Calculations on gaseous FeF2(CO)4 (name: tetracarbonyldifluoroiron) with B2GP-PLYP-D3(BJ)//ωB97X-D3(BJ) (remark: a ground state's spin is unsure) yield an electronic energy difference E(quintet) − E(singlet) of 0.06 eV.
With r2SCAN-D4//ωB97X-D3(BJ), we obtain for gaseous MnBr(CO)3 (name: bromotricarbonylmanganese) an electronic energy difference E(quintet) − E(singlet) of 0.90 eV and an electronic energy of the triplet state with respect to the singlet state of 0.80 eV.